Calculated properties

Q: What does HSE06 on r2SCAN geometries give for the O atom (of those within 4 Å) whose 1s level changes most at interstitial H (charge -1) in a-InGaZnO4 (cooling rate 3 K/ps) (remark: such values missed their lab check; a learned potential made the glass; most sites include a lasting rearrangement of the glass; most sites probably have a lower form)?
A: The size of the quadrupole coupling C_Q of ¹⁷O (mean over the 5 sites where it's bonded to 1 In and 2 Ga) is 5.31 MHz.

Q: What does HSE06 on r2SCAN geometries give for the O atom (of those within 4 Å) whose 1s level changes most at an O vacancy (charge 0) in amorphous Ga-Zn oxide (Ga:Zn = 1:5) (remark: such values missed their lab check; a learned potential made the glass; some sites include a lasting rearrangement of the glass)?
A: The size of the quadrupole coupling C_Q of ¹⁷O (mean over 28 sites) is 3.54 MHz, the size of the quadrupole coupling C_Q of ¹⁷O (lowest of 28 sites) is 1.73 MHz, the size of the quadrupole coupling C_Q of ¹⁷O (highest of 28 sites) is 5.60 MHz, the scatter (1σ) of the size of the quadrupole coupling C_Q of ¹⁷O (over 28 sites) is 1.03 MHz, the size of the quadrupole coupling C_Q of ¹⁷O (mean over the 8 sites where it's bonded to 1 Ga and 2 Zn) is 4.42 MHz and the size of the quadrupole coupling C_Q of ¹⁷O (mean over the 6 sites where it's bonded to 1 Ga and 3 Zn) is 3.17 MHz.

Q: What does HSE06 on r2SCAN geometries give for the O atom (of those within 4 Å) whose 1s level changes most at an O vacancy holding one H (charge -1; with two electrons trapped on metals) in amorphous In-Ga mixed oxide with a molar In-to-Ga ratio of 3:1 (remark: such values missed their lab check; a learned potential made the glass; most sites may ionize in a larger cell; some sites aren't minima in HSE06; some sites include a lasting rearrangement of the glass; most sites are probably less stable than at charge +1)?
A: The size of the quadrupole coupling C_Q of ¹⁷O (mean over the 3 sites where it's bonded to 3 In and 1 Ga) is 2.06 MHz.

Task: estimate the LAK on r2SCAN geometries result for the O atom (of those within 4 Å) whose 1s level changes most at interstitial H (charge -1) in non-crystalline In–Ga–Zn oxide with [In]:[Ga]:[Zn] = 1:3:2 (remark: such values missed their lab check; a learned potential made the glass; some sites aren't minima in HSE06; some sites include a lasting rearrangement of the glass; most sites probably have a lower form).
Answer: size of the quadrupole coupling C_Q of ¹⁷O (mean over 31 sites) 3.68 MHz, size of the quadrupole coupling C_Q of ¹⁷O (lowest of 31 sites) 1.36 MHz, size of the quadrupole coupling C_Q of ¹⁷O (highest of 31 sites) 6.11 MHz, scatter (1σ) of the size of the quadrupole coupling C_Q of ¹⁷O (over 31 sites) 1.27 MHz, size of the quadrupole coupling C_Q of ¹⁷O (mean over the 8 sites where it's bonded to 2 Ga and 1 Zn) 4.98 MHz and size of the quadrupole coupling C_Q of ¹⁷O (mean over the 3 sites where it's bonded to 2 Ga and 2 Zn) 2.74 MHz